DFT results

Q: What does r²SCAN+U give for Ba3 Fe2 O6 [P2_1/c, monoclinic]?
A: The computed direct band gap is 3.03 eV.

Q: What does HSE06 give for Mn1 Ra2 S3 [Pnma, orthorhombic]?
A: The computed band gap is 2.96 eV.